Computed values

non-crystalline HfO2 with 6.7 surface OH groups per square nanometer, reaction HfCl4 → HfCl3* + Cl* at a full inhibitor layer of isopropanol (bound by iPrOH + OH* → C3H7O* + H2O; 5.0 per nm²), surface cell area 1.19 nm², p = 10 Pa by transition-state theory on ωB97M-V//r²SCAN+rVV10 (remark: not checked against measurements; from a constrained structure, not a true saddle; includes a rearrangement of the surface; one patch of a glass that a learned potential made; other bonds change too; the product can fall back, so it assumes a further step that takes 1 s; with estimated vibrations) => log10 of the net rate per site in s⁻¹ at 150 °C, for this reaction in the absence of competing ones -8.0, log10 of the net rate per site in s⁻¹ at 250 °C, for this reaction in the absence of competing ones -7.0, log10 of the net rate per site in s⁻¹ at 350 °C, for this reaction in the absence of competing ones -7.7